Simulation summary

low-density a-InGaZnO₄ (ρ = 5.24 g/cm³), O atom (bonded to 1 In, 1 Ga and 1 Zn at 1.87 to 2.11 Å), defect-free, quenched sample 4 by LAK on r2SCAN geometries (remark: such values missed their lab check; a learned potential made the glass) => ¹⁷O C_Q 4.06 MHz
α-cristobalite SiO₂(101) slab with single (Q3) silanols at a coverage of 4.9 nm⁻², Ru atom (in H3N2Ru; bonded to 2 N, and to 2 O of the surface) of the adsorbed product of the step O-Ru(C5H5)* + N2H4 → O-Ru(NHNH2)* + CpH (earlier: RuCp2 binds at O-H and loses Cp as CpH), coverage 0.61 per nm² by HSE06 ΔSCF on r2SCAN+rVV10 geometries (remark: not checked against measurements; the product may have lower forms; about the mean of a spin-split line; less sure for a transition metal in a compound) => core-level Ru 3d5/2 binding-energy shift (relative to Ru bonded to 10 C in gaseous RuCp2) 1.48 eV